Calculated properties

Task: estimate the r2SCAN meta-GGA result for Cu₂Au₅(001) [C2/c, no. 15] (3.6 Å slab).
Answer: work function 4.76 eV

Task: estimate the N12 result for a Fe-for-Co substitution (FeCo) (site 2 of 4) in InCo₈Zr₃ [P3m1, no. 156] (substitution level 1/24).
Answer: density of states within about 0.4 eV of the Fermi level 1.364 states/eV per atom, spin polarisation near the Fermi level -29.64 %, net spin moment of the cell 14.41 μB and largest spin moment on one atom 1.948 μB

Task: estimate the HSE12 result for a (100) film of LaIrSn3 (about 10 Å thick (on the ordered crystal's own axes), with Al for the outermost Sn).
Answer: theoretical band gap 0.00 eV

Q: What does vdW-DF-C09 give for NiRh₂Ta [P4/mmm, no. 123]?
A: The density of states within about 0.4 eV of the Fermi level is 0.675 states/eV per atom.

Q: What does HSE06+D3 give for a nanosheet of YHBrI [P3̄m1, no. 164] (3 ML)?
A: The cleavage energy is 0.17 J/m2.

Q: What does DFT (PBEsol) give for a Sr-for-Ba substitution (SrBa) in Mn₂BaAs₂ [I4/mmm, no. 139] (substitution level 1/5)?
A: The lattice constant a is 4.001 Å, the lattice constant c is 12.92 Å, the mean distance from the doped site to its 20 nearest neighbours is 3.660 Å and the change in volume per atom is -1.238 %.

Q: What does TASK give for ordered Mg₀.₅Cd₀.₅S₀.₇₅Se₀.₂₅ [Cm, no. 8] (remark: doubtful)?
A: The hole mass (harmonic mean over directions) is 0.754 m_e.

Task: estimate the r2SCAN+rVV10 result for Au substituting for Pd (site 1 of 2) in TiAl3-type Pd3In [I4/mmm] (1 in 24).
Answer: substitution energy 0.08 eV